Calculated properties

1. tetragonal CaPtN (#131): r²SCAN 450 nm reflectance 30 %, 550 nm reflectance 36 %, 633 nm reflectance 53 %, 650 nm reflectance 56 %
2. CaPd4Ga6 (P-6m2): r²SCAN B_0 111 GPa
3. monoclinic SrCo4O8 (#12): r2SCAN+U shifted to the HSE06 gap refractive index (589 nm, nearly ⊥ ab plane) 2.17, RI at 589 nm (along b) 2.69, refractive index at 589 nm in a direction 4° from the a axis 2.80
4. Ba2PtZn3Ga4 (P-4m2): r²SCAN ρλ along the worst axis 35.5 ×10⁻¹⁶ Ω m²
5. tetragonal LaNiCuGe2 (#129): r²SCAN density of states at the Fermi level 0.40 per eV per atom
6. monoclinic KSrCdBr5 (#15): r²SCAN r2SCAN band gap without spin-orbit coupling 3.92 eV
7. tetragonal Mn4Ni15In (#123): r²SCAN net magnetization 1.16 μ_B/atom
8. monoclinic CsTlPu2Cl8 (#10): r2SCAN+rVV10 shifted to the HSE06 gap RI (long-wavelength limit) 1.69, high-frequency dielectric constant 2.87, optical constant n at 589 nm 1.72, long-wavelength refractive-index anisotropy 0.097, birefringence at 589 nm 0.105, Abbe number 44
9. C15H17NO4 (P-1): r2SCAN+rVV10 shifted to the HSE06 gap refractive index n for 589 nm light polarised at 51° to the c axis 1.68, refractive index at 589 nm in a direction 19° from the a axis 1.79, refractive index n for 589 nm light polarised at 42° to the c axis 1.94
10. Ta2MoRh (Fm-3m): r²SCAN 450 nm reflectance 64 %, 550 nm reflectance 58 %, 633 nm reflectance 54 %, 650 nm reflectance 54 %
11. monoclinic Pd2Zn3Al2 (#12): r²SCAN mean net atomic charge of Pd from Bader analysis -1.56 e, mean net atomic charge of Zn from Bader analysis 0.07 e, mean net atomic charge of Al from Bader analysis 1.45 e
12. Ti2Pd8Au (C2/m): r²SCAN 450 nm reflectance 64 %, 550 nm reflectance 62 %, 633 nm reflectance 61 %, 650 nm reflectance 61 %